First-principles data

perovskite KMgF3 (Pm-3m), -1.5% uniaxial strain along [110] by GGA-PBEsol => density 3.185 g/cm³, mean distance to the nearest neighbour 2.144 Å, shortest distance from K to its first shell of neighbours 2.775 Å, longest distance from K to its first shell of neighbours 2.829 Å, mean transverse strain 0.367 %; vs experimental value: unstrained KMgF3 (perovskite, Pm-3m): density 3.15 g/cm³ (single crystal, 293 K, bulk density)
AlMg2Sr (P4/mmm), cell parameters taken from SrMg2Tl by GGA-PBEsol => mean distance to the nearest neighbour 3.158 Å, mean distance from the Al site to its 8 nearest neighbours 3.137 Å